Simulation summary

crystal & space group & functional & result \\
\hline
(001)-oriented Ba$_{2}$PdAs surface & P2$_{1}$/m & r2SCAN meta-GGA & work function 2.24 eV \\
Zr$_{4}$TaGe$_{3}$ & I4/mcm & r2SCAN meta-GGA & energy of formation -0.78 eV per atom \\
ordered MgTe$_{0.25}$Se$_{0.75}$ & R3m & the study of doping limits (r2SCAN+rVV10, against HSE06's band edges) & n-type doping limit below the conduction-band bottom -0.62 eV; p-type doping limit above the valence-band top -0.07 eV; higher doping limit -0.07 eV \\
(111)-oriented PtCuZn$_{2}$ surface & Fm$\bar{3}$m & r2SCAN+rVV10 & surface energy 1.62 J/m² \\